DFT results

BaNiCuZn in R3m by r²SCAN → width of hyperbolic range 0.00 eV, mean interband ε2 from 800 to 2500 nm 28
NiZn2 in P4/mmm by r²SCAN → width of hyperbolic range 0.00 eV, mean interband ε2 from 800 to 2500 nm 6.5
Ca3Y2ScSe6 in C2/m by r²SCAN → width of hyperbolic range 0.09 eV, mean interband ε2 from 800 to 2500 nm 3.5
VRuRhIr in Pmmm by r²SCAN → width of hyperbolic range 0.00 eV, mean interband ε2 from 800 to 2500 nm 62
MgAg2Ga8 in C2/m by r²SCAN → width of hyperbolic range 0.00 eV, mean interband ε2 from 800 to 2500 nm 71
Y2AgAu2 in P4/mbm by r²SCAN → width of hyperbolic range 0.00 eV, mean interband ε2 from 800 to 2500 nm 32
Sc4Rh2PdGa in R-3m by r²SCAN → width of hyperbolic range 0.00 eV, mean interband ε2 from 800 to 2500 nm 30
Mg4Pd2PtAg in R-3m by r²SCAN → width of hyperbolic range 0.00 eV, mean interband ε2 from 800 to 2500 nm 27